Q: What does anisotropic Eliashberg theory in r2SCAN give for HoRuAsO (space group P4/nmm)?
A: The anisotropic Eliashberg T_c (r2SCAN) is 0.0 K.